Simulation summary

| Formula | Symmetry | Case | Functional | Calculated band gap [eV] |
|---|---|---|---|---|
| In4AlN4As | R3m | +1.2% uniaxial strain along [0001] | HSE06 | 0.00 |
| C27H22N2O | P-1 | at a pressure of 3 GPa | LDA | 1.70 |
| Ca3Mg2Li2P4 | P-3m1 | - | HSE06 | 1.91 |
| α-oxygen (O) | - | at a pressure of 4.5 GPa | rVV10 | 0.32 |
| ordered Mg0.25Hg0.75Te | P-4m2 | - | r2SCANh | 0.75 |
| Na4TeO5 | I4 | -0.5% biaxial strain in the (110) plane | HSE06 | 3.60 |
| Ag2HfSO6 | Fm-3m | - | HSE06 | 3.82 |
| Hg3Ag | Pmm2 | cell parameters taken from Au3Ag | WC | 0.00 |